Calculated properties

transition-state theory on r2SCAN+rVV10 gives tricarbonyl(trimethylenemethane)ruthenium adsorbed on a full inhibitor layer of diethyl sulfide (bound by Et2S → C4H9S* + ½ H2; 2.7 per nm²), less one molecule per cell, on clean Cu(111) (at a gas pressure of 10 Pa, in a 1.48 nm² simulation cell) (remark: not checked against measurements; the inhibitors move aside, over an unknown barrier; with estimated vibrations) a log10 of the equilibrium fractional coverage by the intact molecule, ignoring reactions (250 °C) of -4.6.
transition-state theory on optB88-vdW//r2SCAN+rVV10 predicts that (1,3-cyclohexadiene)(p-cymene)ruthenium adsorbed on β-Si3N4(0001) with mixed OH/NH termination (6.0 and 6.0 groups per nm², respectively) (at a gas pressure of 10 Pa, in a 1.50 nm² simulation cell) (remark: not checked against measurements; the slab has a lower form) has a log10 of the equilibrium fractional coverage by the intact molecule, ignoring reactions (250 °C) of -5.7.